{"formula": "amorphous InGaZnO4 of low density (5.53 g/cm³)", "case": "11 O atoms (those within 4 Å of the defect) at interstitial H (charge -1; as H on metal; nearest metals Ga at 1.5 Å, Ga at 2.5 Å, Ga at 2.6 Å, Zn at 3.2 Å and Ga at 3.4 Å)", "xc": "r2SCAN meta-GGA", "remark": "not checked against measurements; a learned potential made the glass; usually not the lowest form at this charge; includes a lasting rearrangement of the glass; without the cell's charged background, about 0.2 eV higher per unit of positive charge", "average initial-state O 1s BE shift vs. the same atoms in the defect-free cell [eV]": -0.18}